r²SCAN predicts that an ordered substitutional alloy with Al occupying 1/2 of the Ga sites in GaN [No. 186] (wurtzite-type, uncharged GaAlN2 cell with P3m1 symmetry, Al ordered into full (0001) monolayers, shear plane (10-10), shear direction [-12-10], stress-free in all other components) has a change in volume when sheared to 21% strain of -1.6 %, a change in volume when sheared to 24.5% strain of -2.4 %, a change in volume when sheared to 28% strain of -3.3 % and a change in volume when sheared to 31.5% strain of -4.6 %. PBEsol ΔSCF on r2SCAN+rVV10 geometries gives a C atom (in C11H13Hf; bonded to H, 2 C and Hf; one of 10 alike) of reacted HfCp2Me2 (split into C11H13ClHf (with Cl from the slab, with no bond to the surface) and CH3 (on Si)) on Si(100)-(2×1):Cl with Cl–Si–Si–Cl dimers (adsorbed at an areal density of 0.85/nm²) (remark: not checked against measurements; other products may be lower) a core-level C 1s binding-energy shift (relative to C bonded to H, 2 C and Hf in gaseous HfCp2Me2) of -0.48 eV. scalar-relativistic r2SCAN gives the Nb–Cd pair (neutral atoms, isolated) (zero of energy at infinitely separated atoms, lowest electronic state obtained) (remark: not checked against measurements) a pair interaction energy at an interatomic distance of 1.3 Å of 62.28 eV, a pair interaction energy at an interatomic distance of 1.4 Å of 42.05 eV, a pair interaction energy at an interatomic distance of 1.5 Å of 28.49 eV, a pair interaction energy at an interatomic distance of 1.6 Å of 19.33 eV, a pair interaction energy at an interatomic distance of 1.8 Å of 8.800 eV and a pair interaction energy at an interatomic distance of 2 Å of 3.750 eV. LAK on r2SCAN geometries predicts that an O atom (bonded to 1 In, 1 Ga and 2 Zn at 1.88 to 2.35 Å) in a-InGaZnO (In:Ga:Zn = 3:1:2) (sample 7, generated by quenching, no defect introduced) (remark: such values missed their lab check; a learned potential made the glass) has an oxygen-17 quadrupolar coupling C_Q of 3.00 MHz. HSE06 gives interstitial argon (Ar_i) in InAs (remark: a lower state may be missing; this method missed its lab check) a stable dopant charge state q (the only one) of 0.00 e. HSE06 gives iridium replacing silicon (Ir_Si) in β-Si3N4 an emission bandwidth at room temperature for electron capture by a center of charge 0 of 0.67 eV. r2SCAN ΔSCF on r2SCAN+rVV10 geometries gives a surface Ru atom (bonded to H, 6 Al and 4 Ru, and to C and Ru of the adsorbate; 0.1 Å above the adsorbate-free surface's top heavy atom) beside intact adsorbed Ru(EtCp)2 on clean RuAl(110) (adsorbed at an areal density of 1.00/nm²) (remark: its lab check passed, but had no case like this; partly dissociated, with a bond stretched by over 18%; at best metastable, as a reacted form is lower) a Ru 3d5/2 binding energy shift relative to the substrate peak of 0.30 eV, a ΔBE_initial(Ru 3d5/2) vs. substrate peak of 0.40 eV and a relaxation contribution to the Ru 3d5/2 chemical shift with respect to the substrate peak of -0.10 eV. rev-vdW-DF2 predicts that substitutional Al at the Ni site 0.5 Å below the Ni/Si-terminated NiSi(111) surface (c > a > b cell setting) (remark: this method missed its lab check on pure metals) has an Al_Ni defect formation energy (μ_Al from solid Al, μ_Ni from ferromagnetic bulk Ni) of 0.36 eV and an energy change on moving the impurity to this site from an equivalent site 4.0 Å below the surface of -1.53 eV. DLPNO-CCSD(T)/CBS//B3LYP-D4 plus ωB97M-V/SMD solvation gives the formation of NH3 and GeCl(OH)3 from HCl and Ge(OH)3(NH2) in aqueous solution (non-ionized species at 1 mol·L⁻¹ in pure water, solvent not modeled explicitly) (remark: checked against only a few measurements) a ΔG of reaction (25 °C) of -46.3 kJ mol⁻¹. PBEsol predicts that Ir self-adatom on fcc Ir(110) (larger surface supercell with 160 sites in total, non-reconstructed) (remark: the same calculation in r2SCAN missed its lab check) has a migration energy barrier in the [-110] direction of 1.05 eV and a hopping barrier across [-110] of 1.05 eV. rev-vdW-DF2 gives the elementary step MoOBr* + * → MoO* + Br* on Mo3Si(110) with Si termination (remark: this method puts whole depositions too far uphill) a reaction energy at infinite separation of the adsorbed species of 0.54 eV. r²SCAN predicts that an added sodium atom in amorphous SiO2 with OH/Si = 1/6 (charge +1 e, most stable site in each amorphous cell, cell-averaged) (remark: the glass is a bond-switching model) has a Bader effective charge of Na, positive for electron loss of 0.91 e and a spin moment of the whole cell (N↑ − N↓) of 0 Bohr magnetons. r2SCAN+rVV10 predicts that Ga(CH3)3 on bare Rh(111) (coverage 1.01 per nm², reacted: split into GaCH3 (on Rh) and 2 × CH3 (on Rh), 2 Ga-C bonds opened) has a nonlocal correlation contribution to the adsorption energy (dispersion) of -0.67 eV. binary-encounter-Bethe (BEB) theory on Hartree-Fock orbitals with an ωB97M-V threshold predicts that gaseous SiCl2(OMe) (name: dichloro(methoxo)silicon) (remark: not checked against measurements) has an electron-impact total ionization cross section (TICS) at 10 eV of 0.173 Å², an electron-impact total ionization cross section (TICS) at 12 eV of 0.398 Å², an electron-impact total ionization cross section (TICS) at 15 eV of 1.41 Å², an electron-impact total ionization cross section (TICS) at 20 eV of 4.18 Å², an electron-impact total ionization cross section (TICS) at 30 eV of 8.35 Å² and an electron-impact total ionization cross section (TICS) at 50 eV of 11.9 Å². LDA predicts that a 3-layer WSe2 nanosheet with AbA BaB AbA interlayer registry (sites labeled bottom to top, uppercase for anions and lowercase for cations) (remark: not checked against measurements) has an E_VBM − E_vac (top side) of -5.121 eV and a CBM vs. vacuum (top surface) of -4.059 eV. PBEsol gives substitutional Cl on Co sites at the CoAl(110)/3C-SiC(111) interface (Si-terminated SiC) (1 solute per 0.90 nm², 8:11 surface unit cell match, twist angle 12.4°, SiC strain 3.1% and -3.3%) (remark: not checked against measurements; an idealized interface, with no sites tried inside the SiC; the host has moments that may be an artifact; the interface was relaxed in a higher electronic state; the solute relaxes over 1 Å off that site) an impurity segregation energy at the most favourable site with respect to a substitutional lattice site in bulk CoAl (negative = exothermic) of -2.95 eV.